DFT results

We ran DFT-PBEsol on ScCu5 [F-43m] and found that its volume is 13.0 Å³/atom. When TaAs2 [P4/nmm] is calculated with PET-OMAD-S (machine-learned potential), the elastic constant C44 is 64.64 GPa and the Poisson's ratio (Hill average) is 0.363. When Cs3SO4H [P-43m] is calculated with MACE-MPA-0 (machine-learned potential) (remark: without LO-TO splitting), the highest zone-center phonon is 997 cm-1. When MgGaAlSeSTe2 [P1] is calculated with DFT (LDA) (remark: doubtful: it includes the strain energy of another functional's geometry), the energy of mixing from MgGaAlSe2Te2 and MgGaAlS2Te2 in the P1 structure is 0.644 meV/atom. We ran PET-MAD-S 1.6 (machine-learned potential) on Sc5Ga3N8 [P4mm] and found that its lowest optical phonon at the zone centre (negative if imaginary) is -44.28 cm⁻¹. When LaFeIrSi2 [I-4m2] is calculated with PBEsol+SOC, the density of states within about 0.2 eV of the Fermi level is 0.545 states/eV per atom. We ran DFT-PBEsol on B1 ZrC (+2% strain along the [111] axis, no transverse cell relaxation) and found that its density of states within about 0.2 eV of the Fermi level is 0.154 states/eV per atom, its mean Fermi velocity is 5.342 10⁵ m/s, its energy relative to the unstrained cell is 6.919 meV/atom and its uniaxial stress, positive in tension is 8.658 GPa. When SrCu2Si2 [I4/mmm] is calculated with DFT-r2SCAN, the density of states within about 0.2 eV of the Fermi level is 0.309 states/eV per atom, the Drude plasma energy (mean over directions) is 5.853 eV, the Drude plasma energy (in the basal plane) is 5.484 eV, the Drude plasma energy (along c) is 6.529 eV, the resistivity times mean free path, ρλ (mean over directions) is 12.39 10⁻¹⁶ Ω m² and the resistivity times mean free path, ρλ (in the basal plane) is 13.81 10⁻¹⁶ Ω m². We ran DFT-PBEsol on LaCoGa5 [P4/mmm] and found that its volume is 18.0 Å³/atom. When GaAlAsBi [Pmc2_1] is calculated with DFT-PBEsol, the volume is 27.0 Å³/atom. We ran optPBE-vdW on Ba3Mn2S6 [I4/mmm] and found that its formation energy is -1.62 eV/atom. When scheelite-type BaMoO4 (ε_biax = -1.5% in the (001) plane) is calculated with DFT-HSE06, the computed band gap is 5.63 eV. As measured, unstrained BaMoO4 (scheelite, I41/a) has an optical gap of 4.5 eV (powder, ball-milled 5 h at 500 rpm, crystallite size 24 nm, UV-Vis absorption).